DFT results

With rev-vdW-DF2, we obtain for CH$_2$OH(ads) on CO-precovered Mo(321) with a CO areal density of 9.0 × 10^14 cm⁻² (1.11 nm² surface supercell) (remark: this method missed its lab check on clean surfaces; the layer rearranges into a higher form than its reference, and a lower one may exist; the layer has a lower arrangement that the search missed; the search may have missed a lower arrangement of the layer) a formation energy (against CH4(g), H2O(g) and H2(g)) of 0.61 eV and a change in adsorption energy from the clean surface (positive if weaker) of 0.31 eV.
Calculations on the reaction O(surface) + F2(g) → 2 F(surface) + 1/2 O2(g) on rearranged form of fluorinated α-Al2O3(1-102), with terminal F and bridging F, after replacing 1.6 O per nm² by 2 F each (surface unit cell of 1.22 nm²) with rev-vdW-DF2//r²SCAN+rVV10 (remark: not checked against measurements; a rebuilt layer, which a real surface needn't reach) yield a mean reaction energy (from zero up to this coverage) of -4.71 eV.
With optB88-vdW//rev-vdW-DF2, we obtain for the reaction Pt(CH3)2(cod)(g) + 10 H2O(g) → Pt(s) + 10 CO(g) + 19 H2(g) (cod: 1,5-cyclooctadiene) (remark: this method missed its lab check, putting depositions too far uphill) an electronic reaction energy of 16.45 eV, a reaction free energy with each gas at 1 bar (200 °C) of 1.12 eV, a reaction free energy with each gas at 1 bar (300 °C) of -1.23 eV and a reaction free energy with each gas at 1 bar (400 °C) of -3.63 eV.
With rev-vdW-DF2//r²SCAN+rVV10, we obtain for the etch step (*Ge)3GeBr + HCl(g) → (*Ge)2GeBrCl + *GeH (HCl breaking the Ge-Ge back bond) on mono-H-terminated Ge(111), one H per top-layer Ge (surface unit cell of 1.25 nm²) (remark: r2SCAN+rVV10 missed its lab check on barriers) an activation barrier (from the adsorbed state) of 1.94 eV, a transition-state energy (relative to the separated reactants) of 1.72 eV and a reverse barrier of 1.15 eV.
With HSE06 on r²SCAN geometries, we obtain for a Zn atom (bonded to 4 O; to 5 O without the defect; 3.25 Å from the defect) at interstitial H (charge -1; as a hydroxyl; nearest metals Zn at 2.7 Å, In at 2.7 Å, Zn at 2.8 Å, Zn at 3.1 Å and Zn at 3.1 Å) in amorphous indium-zinc oxide (1:2 In:Zn) (remark: such values missed their lab check; a learned potential made the glass; it may ionize in a larger cell; metals trap two of the electrons, and in HSE06 such forms are almost never as stable as charge +1; includes a lasting rearrangement of the glass) a quadrupole coupling C_Q of ⁶⁷Zn of 34.7 MHz.
Calculations on Ca incorporated on the Ga sublattice complexed with a N vacancy in wurtzite gallium mononitride (charge +1, spin 1/2, about Cs symmetry, nucleus: Ga with 3 N at 1.88 to 1.90 Å, with the most spin, mean of 2 alike) with r²SCAN on HSE06 geometries (remark: the isotropic part lacks core polarization; in a test radical the isotropic part was over 25% off the all-electron value) yield an isotropic ⁶⁹Ga hyperfine coupling a of 125 MHz and an axial ⁶⁹Ga hyperfine coupling b (A∥ = a + 2b) of 35.5 MHz.
With LAK on r²SCAN geometries, we obtain for an H atom (neighbours In at 1.83 Å (which has 4 O); nearest O at 2.65 and 2.69 Å) at two interstitial H from a split H2 (charge 0; as one H on metal and a hydroxyl; the metals nearest to either H are In at 1.8 Å, Zn at 2.3 Å, Zn at 2.4 Å, In at 2.8 Å and In at 2.8 Å) in amorphous indium-zinc oxide (5:1 In:Zn) (remark: such values missed their lab check, which had only other elements; a learned potential made the glass) a quadrupole coupling C_Q of ²H of 0.046 MHz and a field-gradient asymmetry η of 0.11.
Calculations on a Ga atom (bonded to 4 O at 1.82 to 1.87 Å) (the lower in coupling of 2 such) in amorphous gallium-zinc oxide (5:1 Ga:Zn) (quenched structure 8, no defects) with LAK on r²SCAN geometries (remark: such values missed their lab check; a learned potential made the glass) yield a quadrupole coupling C_Q of ⁷¹Ga of -12.8 MHz.
Calculations on vanadium (V, which isn't a vacancy) on Si's site next to a vacancy of Si in 4H-SiC [P63mc] (on the hexagonal site of Si and the quasi-cubic site of Si, net spin 1 μB at charge -2 and 0 μB at charge -3) with HISS (remark: the spin is unsure; a lower electronic state was found; may be a broken-symmetry spin state; such values missed their lab check) yield a vertical emission energy if radiative (electron capture at charge -2) of 0.58 eV, a vertical photoionization energy (electron release from charge -3) of 1.31 eV, a vertical emission energy if radiative (hole capture at charge -3) of 2.37 eV and a vertical photoionization energy (hole release from charge -2) of 3.10 eV.
With r²SCAN ΔSCF on HSE06 geometries, we obtain for an O atom (bonded to 1 Si at 1.67 Å and 2 Hf at 2.03 to 2.25 Å; 2.9 Å from the defect's centre; 0.2 Å into the amorphous SiO2 from the interface) at an O vacancy with added F (charge +1; 1.2 Å into the amorphous HfO2 from the interface) in a stack of amorphous HfO2 on amorphous SiO2 (remark: atoms' shifts narrowly missed their lab check; one small model of the interface; includes a wider rearrangement of the stack) a core-level O 1s binding-energy shift (relative to the same atom without the defect) of 0.43 eV.
With HSE06-D3//r²SCAN+rVV10, we obtain for ClF3 adsorbed on aminated monoclinic HfO2(001), with 3.8 bridging NH2 and 3.8 bridging OH per nm² (coverage 0.95 per nm², intact) (remark: not checked against measurements; the surface is metastable, as it has a lower form; at best metastable, as a reacted form is lower in r2SCAN+rVV10) an adsorption energy (negative if bound) of -0.52 eV.
With rev-vdW-DF2, we obtain for the reaction SiH2Cl2* → SiH2Cl* + Cl* on Si-terminated IrSi(011) (axes b < a < c) precovered with 2.5 CH2CHCH2 per nm² (1.57 nm² surface supercell) (remark: not checked against measurements) a reaction energy (each species adsorbed separately) of -1.54 eV.
With ωB97X-D3(BJ), we obtain for the transition state of the gas-phase ligand exchange NiCp(NO) + Al(CH3)3 → Ni(CH3)(NO) + Al(CH3)2Cp (reaction step 1 of 2 on the singlet potential energy surface) (remark: spin-contaminated) a Al-C distance (bond that the reaction forms) of 2.70 Å and a Al-C Mayer bond order (bond that the reaction forms) of 0.21.
With HSE06 ΔSCF on r²SCAN geometries, we obtain for a Ga atom (neighbours O at 1.81, 1.89 and 1.91 Å; H at 1.61 Å; nearest metal In at 2.97 Å; 1.61 Å from the defect) at an O vacancy holding one H (charge -1; as H on metal; the missing O was bonded to 3 In and 1 Ga; nearest metals Ga at 1.9 Å, In at 2.4 Å, In at 2.6 Å, In at 2.7 Å and In at 3.1 Å) in amorphous In-Ga oxide (In:Ga = 1:1) (remark: not checked against measurements; a learned potential made the glass; it may ionize in a larger cell; metals trap two of the electrons, and in HSE06 such forms are almost never as stable as charge +1; includes a lasting rearrangement of the glass; without the cell's charged background, about 0.2 eV higher per unit of positive charge) a core-level Ga 2p binding-energy shift (relative to its element's mean in the defect-free film) of 0.04 eV.
With HSE06-D3(BJ)//r²SCAN+rVV10, we obtain for the reaction Hf* + 4 F* + 3 HCOOH(g) → Hf vacancy + HfF(HCOO)3(g) + 3 HF(g) at a top Hf atom (originally bonded to 6 F) on HfOF$_2$ (amorphous) (surface unit cell of 1.39 nm²) (remark: r2SCAN+rVV10 missed its lab check on which materials etch; one site of one small amorphous model) an overall reaction energy per atom removed of 3.02 eV.
With HSE06 on r²SCAN geometries, we obtain for an O atom (neighbours Zn at 1.97 Å (which has 3 O), In at 2.16 Å (6 O), In at 2.22 Å (6 O), In at 2.34 Å (4 O); 2.93 Å from the defect) at an O vacancy with one H 4.1 Å away (charge 0; as H on metal; the missing O was bonded to 1 In, 1 Ga and 1 Zn; the metals nearest to the vacant site are In at 2.2 Å, Zn at 2.3 Å, In at 2.5 Å, Zn at 2.5 Å and Zn at 3.2 Å) in amorphous InGaZnO$_4$ quenched at 3 K/ps (remark: not checked against measurements; a learned potential made the glass; the structure isn't a minimum in HSE06; it may ionize in a larger cell; this form is never the stable one in HSE06) an isotropic ¹⁷O hyperfine coupling of -88.0 MHz, a principal ¹⁷O hyperfine value (smallest in size) of -80.0 MHz, a principal ¹⁷O hyperfine value (middle in size) of -81.0 MHz and a principal ¹⁷O hyperfine value (largest in size) of -102 MHz.
With RPBE, we obtain for Ni_6 on clean RuO$_2$(110) (no reaction with the surface) (remark: the same calculation in r2SCAN+rVV10 missed its lab check; rests on an intact structure that is metastable against reacting with the surface; the slab's magnetism may be an artefact) an energy of the heaped or upright form less the flat-lying form of -0.22 eV.
With RPBE//rev-vdW-DF2, we obtain for the WBr₄–Br bond-breaking step WBr₅* → WBr₄* + Br* on Si-terminated t-WSi₂(112) with 4.8 CH₃ nm⁻² preadsorbed (simulation cell of 1.24 nm² in the surface plane) (remark: the surface itself rearranges; the layer rearranges into a higher form than its reference, and a lower one may exist; the reactant is unbound in this method, so this means little) an activation barrier from the adsorbed reactant of 0.29 eV.
Calculations on an O atom (bonded to 3 Ga at 1.86 to 1.92 Å) (the lower in coupling of 2 such) in Ga$_2$O$_3$ in the amorphous state (quenched structure 6, no defects) with LAK on r²SCAN geometries (remark: such values missed their lab check; a learned potential made the glass) yield a quadrupole coupling C_Q of ¹⁷O of 5.43 MHz.
Calculations on the reaction Ir(C2H4)2(acac)* → Ir(C2H4)(acac)* + C2H4* on Ir(211) precovered with 1.6 acac per nm² (1.82 nm² cell, acac: acetylacetonate) with RPBE//rev-vdW-DF2 (remark: the layer has a lower arrangement that the search missed; the barrier may be too high, as the path starts above the reactants' lowest state; the layer rearranges into a higher form than its reference, and a lower one may exist; the search may have missed a lower arrangement of the layer; DFT didn't follow the whole path; the reactant is unbound in this method, so this means little) yield an activation barrier from the adsorbed reactant of 0.51 eV.
With hybrid DFT (HSE06), we obtain for substitutional Zn on an Al site near the amorphous Al$_2$O$_3$/amorphous InGa$_3$Zn$_2$O$_8$ interface (1.5 Å into the amorphous Al2O3 from interface 1, at a site bonded to 4 O, Fermi level at the VBM of amorphous InGa3Zn2O8, against hcp Zn and fcc Al) (remark: one site in one model; a hybrid's energy for a metal is a doubtful reference; not checked against measurements) a formation energy (charge 0) of 5.77 eV and a formation energy (charge -1) of 6.50 eV.
Calculations on MeOH adsorbed on hydroxylated tetragonal SrTiO3(001), SrO-ended, with 3.3 OH that bridge two Sr and 3.3 lattice OH per nm² (coverage 0.83 per nm², intact) with HSE06-D3//r²SCAN+rVV10 (remark: not checked against measurements; the real surface's reconstruction is left out; the surface is metastable, as it has a lower form) yield an adsorption energy (negative if bound) of -1.04 eV.
With r²SCAN+rVV10, we obtain for the band of the antisymmetric C-H stretch of CH3 bonded to N (the higher in wavenumber of 2 such; one mode per cell) at the reacting site after the step SiMe3(NMe2) → SiMe3* + NMe2* on bare α-quartz SiO$_2$(0001) surface, dangling bonds closed by siloxane bridges (1.4 nm² supercell) (remark: such values missed their lab check in r2SCAN+rVV10; the product may have lower forms) a harmonic wavenumber of 3137 cm-1, an anharmonic wavenumber (Morse estimate) of 3011 cm-1 and a harmonic wavenumber with D in place of H of 2321 cm-1.
Calculations on antipolar orthorhombic (Pbca) HfO2 with S on 1.56% of the anion sites (Hf$_{32}$O$_{63}$S periodic cell, no epitaxial constraint, relaxed lattice) with r²SCAN+rVV10 (remark: not checked against measurements) yield a shortest edge of the pseudocubic cell of 5.010 Å, a middle edge of the pseudocubic cell of 5.057 Å and a longest edge of the pseudocubic cell of 5.238 Å.
Calculations on the protolytic elimination of HCl from ZrCl$_4$ + CH$_3$SH to form Zr(CH$_3$S)Cl$_3$ in the gas phase with ωB97X-D3(BJ) yield a Zr-S distance (new bond in the first product) of 2.37 Å, a Zr-S Mayer bond order (new bond in the first product) of 1.19, a Hirshfeld charge on the Zr in the first product of 0.56 e, a H-Cl distance (new bond in the second product) of 1.28 Å and a H-Cl Mayer bond order (new bond in the second product) of 0.99.
With ωB97M-V/SMD//B3LYP-D4, we obtain for water-induced Si–Si bond scission in the SiF$_3$-SiH$_2$OH cluster model of silicon in aqueous solution (+3 explicit H2O, pure H2O, associative) (remark: this method missed its lab check) a gas-phase electronic part of the Gibbs energy barrier at 25 °C of 73.0 kJ/mol, a continuum solvation part of the Gibbs energy barrier at 25 °C of -38.3 kJ/mol, a zero-point part of the Gibbs energy barrier at 25 °C of 4.1 kJ/mol, a thermal enthalpy part of the Gibbs energy barrier at 25 °C of -0.7 kJ/mol and an entropic (-TΔS) part of the Gibbs energy barrier at 25 °C of 45.5 kJ/mol.
With RPBE//r²SCAN+rVV10, we obtain for the reaction Sn* + 4 F* + 3 iPrOH(g) → Sn vacancy + SnF(OiPr)3(g) + 3 HF(g) at a top Sn atom (originally bonded to 5 O and 1 F) on fluorinated rutile SnO2(110), with 9.3 F per nm² (1.29 nm² cell) (remark: r2SCAN+rVV10 missed its lab check on which materials etch; sensitive to the slab's thickness) an overall reaction energy per atom removed of 3.73 eV.
With optB86b-vdW, we obtain for a vertically stacked bilayer of PtSSe over PtS$_2$ (PtSSe ordered S-Pt-Se from below) in AbC CbA stacking (site order bottom to top, uppercase = anion, coherently strained layers) (remark: not checked against measurements) an electrostatic potential step (vacuum above minus below) of 704.9 mV.
With DFT (PBEsol), we obtain for cleavage through a sheet of Sb on Fe sites in the (100) plane of Fe [Im-3m] (3.22 Sb per nm² or 1 per 4 primitive cells of the plane, neutral cell, cut between atomic planes 1.39 Å apart, with Sb on the relaxed surface after cleaving) a work function (of the face with Sb) of 4.0 eV.
With LAK on r²SCAN geometries, we obtain for a Ga atom (bonded to 5 O at 1.87 to 2.01 Å) in amorphous indium gallium zinc oxide with an atomic ratio of In:Ga:Zn = 1:4:1 (quenched structure 5, no defects) (remark: such values missed their lab check; a learned potential made the glass) a quadrupole coupling C_Q of ⁷¹Ga of -13.9 MHz.
Calculations on bond scission in Ta(CH$_3$O)$_5$(NH$_2$)* to give Ta(CH$_3$O)$_5$* and NH$_2$* on the N-terminated ε-TaN(10$\bar{1}$1) slab with rev-vdW-DF2 (remark: this method puts whole depositions too far uphill) yield a reaction energy (each species adsorbed separately) of -2.05 eV.
Calculations on the ligand transfer F* + BBr3 → Br* + BFBr2, which hands Br to a top Al atom (originally bonded to 6 F) on 6-coordinate surface site on α-AlF$_3$(01$\bar{1}$2) (surface unit cell of 1.92 nm²) with r²SCAN+rVV10 (remark: this method missed its lab check on barriers; a more strongly bound state lies off this path) yield an overall barrier (largest rise from any state to a later one, desorption included) of 1.07 eV.